Within LAK on r2SCAN geometries, an H atom (neighbours Zn at 1.63 Å (which has 3 O), Zn at 1.82 Å (3 O); nearest O at 2.77 and 2.79 Å) at an O vacancy holding one H (charge 0; as H on metal; the missing O was bonded to 1 In and 2 Zn; nearest metals Zn at 1.7 Å, Zn at 2.0 Å, In at 2.3 Å, Zn at 3.0 Å and Zn at 3.1 Å) in non-crystalline In–Ga–Zn oxide with [In]:[Ga]:[Zn] = 1:1:2 (remark: a learned potential made the glass; this form is never the stable one in HSE06) is found to have a s-channel spin population in the atom's projector augmented-wave sphere of 0.010 electrons.

An H atom (neighbours Ga at 1.58 Å (which has 3 O), In at 2.16 Å (4 O); nearest O at 2.46 and 2.58 Å) at an O vacancy with one H 3.0 Å away (charge 0; as H on metal; the missing O was bonded to 3 Ga; the metals nearest to the vacant site are Ga at 1.6 Å, Ga at 1.8 Å, Ga at 2.2 Å, Ga at 3.5 Å and Ga at 3.5 Å) in amorphous indium-gallium oxide (1:5 In:Ga) was studied in r2SCAN (remark: a learned potential made the glass; this form is never the stable one in HSE06), where its s-channel spin population in the atom's projector augmented-wave sphere equals 0.002 electrons.

An O atom (neighbours In at 2.06 Å (which has 3 O), In at 2.15 Å (6 O), In at 2.18 Å (5 O), In at 2.23 Å (5 O); 4.28 Å from the defect) at an O vacancy holding one H (charge 0; as H on metal; the missing O was bonded to 2 In and 1 Zn; nearest metals Zn at 1.8 Å, In at 1.8 Å, In at 3.3 Å, Ga at 3.5 Å and In at 3.5 Å) in amorphous In-Ga-Zn oxide (In:Ga:Zn = 4:2:3) was studied in r2SCAN (remark: a learned potential made the glass; it may ionize in a larger cell; this form is never the stable one in HSE06), where its s-channel spin population in the atom's projector augmented-wave sphere equals 0.009 electrons and its spin-up minus spin-down p occupancy of the atom's PAW sphere equals 0.059 electrons.

Within HSE06 on r2SCAN geometries, an In atom (neighbours O at 2.10, 2.16, 2.21, 2.33 and 2.41 Å; H at 1.93 Å; nearest metal Zn at 2.85 Å; 1.93 Å from the defect) at an O vacancy holding one H (charge 0; as H on metal; the missing O was bonded to 2 In and 1 Zn; nearest metals In at 1.9 Å, Zn at 2.0 Å, In at 2.5 Å, Ga at 3.3 Å and In at 3.5 Å) in amorphous In-Ga-Zn oxide (In:Ga:Zn = 3:1:1) (remark: a learned potential made the glass; it may ionize in a larger cell; this form is never the stable one in HSE06) is found to have a s-channel spin population in the atom's projector augmented-wave sphere of 0.007 electrons, a spin-up minus spin-down p occupancy of the atom's PAW sphere of 0.007 electrons and a d-orbital spin population in the atom's PAW sphere of 0.003 electrons.

An In atom (neighbours O at 2.10, 2.20, 2.21 and 2.22 Å; nearest metal Ga at 3.07 Å; 3.54 Å from the defect) with the most spin in its sphere at interstitial H (charge 0; as a hydroxyl; nearest metals Ga at 2.4 Å, Zn at 2.6 Å, In at 2.7 Å, Ga at 3.2 Å and Zn at 3.2 Å) in reduced-density amorphous InGaZnO4 (ρ = 4.75 g cm⁻³) was studied in HSE06 on r2SCAN geometries (remark: a learned potential made the glass; it may ionize in a larger cell), where its s-channel spin population in the atom's projector augmented-wave sphere equals 0.228 electrons, its spin-up minus spin-down p occupancy of the atom's PAW sphere equals 0.090 electrons and its d-orbital spin population in the atom's PAW sphere equals 0.001 electrons.

An H atom (neighbours Ga at 1.54 Å (which has 3 O), Ga at 1.93 Å (4 O); nearest O at 2.38 and 2.50 Å) at an O vacancy with one H 2.9 Å away (charge 0; as H on metal; the missing O was bonded to 3 Ga; the metals nearest to the vacant site are Ga at 1.4 Å, Ga at 1.8 Å, Ga at 2.6 Å, Ga at 3.4 Å and Ga at 3.5 Å) in amorphous Ga2O3 was studied in HSE06 on r2SCAN geometries (remark: a learned potential made the glass; this form is never the stable one in HSE06), where its s-channel spin population in the atom's projector augmented-wave sphere equals 0.001 electrons.

Within LAK on r2SCAN geometries, an H atom (neighbours Ga at 1.55 Å (which has 3 O), In at 1.95 Å (6 O); nearest O at 2.33 and 2.38 Å) at an O vacancy with one H 3.1 Å away (charge 0; as H on metal; the missing O was bonded to 1 In and 2 Ga; the metals nearest to the vacant site are Ga at 1.9 Å, Ga at 2.2 Å, In at 2.2 Å, Ga at 2.6 Å and Ga at 3.5 Å) in amorphous In-Ga oxide (In:Ga = 1:1) (remark: a learned potential made the glass; it may ionize in a larger cell; this form is never the stable one in HSE06) is found to have a s-channel spin population in the atom's projector augmented-wave sphere of 0.002 electrons.

Within LAK on r2SCAN geometries, a Zn atom (neighbours O at 1.93 and 1.93 Å; H at 1.66 Å; nearest metal Zn at 2.58 Å; 1.64 Å from the defect) at an O vacancy holding one H (charge 0; as H on metal; the missing O was bonded to 1 In and 3 Zn; nearest metals Zn at 1.6 Å, In at 2.1 Å, Zn at 2.1 Å, Zn at 2.1 Å and Zn at 3.1 Å) in amorphous indium-zinc oxide (1:3 In:Zn) (remark: a learned potential made the glass; it may ionize in a larger cell; this form is never the stable one in HSE06) is found to have a s-channel spin population in the atom's projector augmented-wave sphere of 0.025 electrons, a spin-up minus spin-down p occupancy of the atom's PAW sphere of 0.046 electrons and a d-orbital spin population in the atom's PAW sphere of 0.010 electrons.

A Ga atom (neighbours O at 1.83, 1.83, 1.89 and 1.90 Å; nearest metal Ga at 3.15 Å; 4.43 Å from the defect) at an O vacancy holding one H (charge 0; as H on metal; the missing O was bonded to 2 Ga and 1 Zn; nearest metals Ga at 1.8 Å, Ga at 1.8 Å, Zn at 1.9 Å, Zn at 3.3 Å and Zn at 3.4 Å) in amorphous gallium-zinc oxide (1:5 Ga:Zn) was studied in HSE06 on r2SCAN geometries (remark: a learned potential made the glass; it may ionize in a larger cell; this form is never the stable one in HSE06), where its s-channel spin population in the atom's projector augmented-wave sphere equals 0.002 electrons, its spin-up minus spin-down p occupancy of the atom's PAW sphere equals 0.001 electrons and its d-orbital spin population in the atom's PAW sphere equals 0.000 electrons.

An In atom (neighbours O at 2.02, 2.09, 2.24 and 2.28 Å; nearest metal Zn at 3.17 Å; 1.91 Å from the defect) at an O vacancy with one H 2.3 Å away (charge 0; as H on metal; the missing O was bonded to 3 In and 1 Zn; the metals nearest to the vacant site are In at 1.9 Å, In at 2.0 Å, In at 2.7 Å, Zn at 2.7 Å and In at 3.4 Å) in non-crystalline In–Ga–Zn oxide with [In]:[Ga]:[Zn] = 5:1:3 was studied in LAK on r2SCAN geometries (remark: a learned potential made the glass; the structure isn't a minimum in HSE06; this form is never the stable one in HSE06), where its s-channel spin population in the atom's projector augmented-wave sphere equals 0.040 electrons, its spin-up minus spin-down p occupancy of the atom's PAW sphere equals 0.055 electrons and its d-orbital spin population in the atom's PAW sphere equals 0.014 electrons.

Within HSE06 on r2SCAN geometries, an O atom (neighbours Zn at 1.97 Å (which has 4 O), Zn at 1.98 Å (3 O), Zn at 2.03 Å (4 O), In at 2.14 Å (3 O); 3.14 Å from the defect) at an O vacancy holding one H (charge 0; as H on metal; the missing O was bonded to 4 Zn; nearest metals Zn at 1.8 Å, Zn at 2.2 Å, Zn at 2.8 Å, Zn at 2.9 Å and In at 3.4 Å) in non-crystalline In–Ga–Zn oxide with [In]:[Ga]:[Zn] = 1:3:6 (remark: a learned potential made the glass; it may ionize in a larger cell; this form is never the stable one in HSE06) is found to have a s-channel spin population in the atom's projector augmented-wave sphere of 0.015 electrons and a spin-up minus spin-down p occupancy of the atom's PAW sphere of 0.082 electrons.

Within r2SCAN, an In atom (neighbours O at 2.11, 2.22, 2.27 and 2.42 Å; nearest metal Zn at 3.22 Å; 2.07 Å from the defect) with the most spin in its sphere at an O vacancy holding one H (charge 0; as H on metal; the missing O was bonded to 1 In, 1 Ga and 1 Zn; nearest metals Ga at 1.9 Å, Zn at 2.0 Å, In at 2.1 Å, In at 3.2 Å and In at 3.2 Å) in non-crystalline In–Ga–Zn oxide with [In]:[Ga]:[Zn] = 2:3:1 (remark: a learned potential made the glass; it may ionize in a larger cell; this form is never the stable one in HSE06) is found to have a s-channel spin population in the atom's projector augmented-wave sphere of 0.234 electrons, a spin-up minus spin-down p occupancy of the atom's PAW sphere of 0.070 electrons and a d-orbital spin population in the atom's PAW sphere of -0.002 electrons.

An In atom (neighbours O at 2.06, 2.10, 2.13, 2.13 and 2.17 Å; nearest metal Zn at 2.87 Å; 6.23 Å from the defect) at an O vacancy holding one H (charge 0; as H on metal; the missing O was bonded to 2 In and 1 Ga; nearest metals Ga at 1.8 Å, In at 2.4 Å, In at 2.5 Å, Ga at 3.1 Å and Zn at 3.2 Å) in non-crystalline In–Ga–Zn oxide with [In]:[Ga]:[Zn] = 3:1:2 was studied in HSE06 on r2SCAN geometries (remark: a learned potential made the glass; it may ionize in a larger cell; this form is never the stable one in HSE06), where its s-channel spin population in the atom's projector augmented-wave sphere equals 0.003 electrons, its spin-up minus spin-down p occupancy of the atom's PAW sphere equals 0.001 electrons and its d-orbital spin population in the atom's PAW sphere equals 0.001 electrons.